At the r²SCAN+rVV10 level, a Cl atom (bonded to 3 Cu of the surface; one of 3 alike) of the adsorbed product of the step MoCl3* → MoCl2* + Cl* (earlier: MoCl5 dissociates at its bond to Cl, then the fragment gives Cl to the face) on clean (111) surface of copper (coverage 1.14 per nm²) (remark: the product may have lower forms) shows a distance from Cl to the nearest surface Cu atom of 2.32 Å, a max. Cl-Cu bond length (adsorbate-substrate) of 2.37 Å and a height z (z = 0 at the top heavy atom of the adsorbate-free surface) of 1.8 Å.